dipolar dissociation (DD) channel e⁻ + ScOCl → O⁻ + [ScCl]⁺ + e⁻ (gas phase) / B2GP-PLYP-D3(BJ)//ωB97X-D3(BJ) (remark: not checked against measurements) / thermochemical threshold energy at 0 K 12.30 eV
bare TiN(100), Hf atom (bonded to 4 Br, and to N of the surface) of intact adsorbed HfBr4, coverage 0.86 per nm² / RPBE ΔSCF on r²SCAN+rVV10 geometries (remark: not checked against measurements; less sure for a transition metal in a compound) / core-level Hf 4f7/2 binding-energy shift (relative to Hf bonded to 4 Br in gaseous HfBr4, after adding the adsorbate-free surface's work function) -5.10 eV
methylated a-SiO₂ (SiOCH model) with 2.8 Si-CH₃ and 1.4 OH per nm², reaction O-[C3H9Si]* + Ru(EtCp)2 → O-Ru(EtCp)* + [C3H9Si]EtCp (Ru(EtCp)2 = bis(ethylcyclopentadienyl)ruthenium) at a full inhibitor layer of (diethylamino)trimethylsilane (bound by SiMe3(NEt2) + H* → SiC3H9* + C4H11N; 0.7 per nm²), 1.45 nm² cell / HSE06-D3(BJ)//r²SCAN+rVV10 (remark: not checked against measurements; from a constrained structure, not a true saddle; one patch of a glass that a learned potential made; the slab may have a lower form) / transition-state energy (relative to the separated reactants) 3.84 eV / activation barrier (from the adsorbed state) 4.75 eV
WF₆ on the (001) face of fluorinated monoclinic HfO₂ with 7.6 bridging F/nm², coverage 0.95 per nm², intact / r²SCAN+rVV10 (remark: not checked against measurements; one of several forms of this termination; the surface is metastable, as it has a lower form) / adsorption energy (negative if bound) -1.55 eV